DFT results

Within r2SCAN, Al2Cu2Pd2ZrMg in P-4m2 is found to have an unscreened plasma energy of the conduction electrons of 4.55 eV, a position of the lowest plasmon resonance of 14.78 eV, a −ε1/ε2 at 633 nm of 0.23, an αs (opaque sample) of 42 %, a light transmittance τv of a 10 nm layer of 35 % and a width of the hyperbolic frequency range of 0.00 eV.
Within r2SCAN, Pd2SrAsP in I4/mmm is found to have a bulk modulus K of 96 GPa.
MnCo5MgO12 in P1 was studied in r2SCAN+U+rVV10, where its 3d orbital population per Co atom (occupied states) equals 7.0, its cobalt 3d band centre (filled states only, valence band top at zero) equals -2.89 eV, its 3d orbital population per Mn atom (occupied states) equals 4.8, its manganese 3d band centre (filled states only, valence band top at zero) equals -3.98 eV, its 2p orbital population per O atom (occupied states) equals 4.9 and its oxygen 2p band centre (filled states only, valence band top at zero) equals -3.20 eV.
Al2Rh4La3 in C2/m was studied in r2SCAN, where its electronic density of states at the Fermi level N(EF) equals 0.53 per eV per atom.
InMn2KCl8 in C2/m was studied in r2SCAN+U+rVV10, where its dNN(Mn–Cl) equals 2.40 Å, its dNN(In–Cl) equals 2.50 Å and its dNN(K–Cl) equals 3.08 Å.
Within r2SCAN, Pd9AuZn2 in P4/mmm is found to have a bulk modulus K of 173 GPa.
Within r2SCAN, Al7Y12As in I4/mcm is found to have a mean atomic volume of 26 Å³ per atom.
CoCaGe3 in I4mm was studied in r2SCAN (remark: metallic, and in good metals electrons carry most of the heat), where its K/G equals 2.25, its P-wave velocity VP equals 4.98 km s⁻¹, its shear wave velocity equals 2.63 km s⁻¹, its average elastic wave velocity vm equals 2.94 km s⁻¹, its Debye temperature equals 335 K and its lower limit of lattice thermal conductivity equals 0.83 W/(m·K).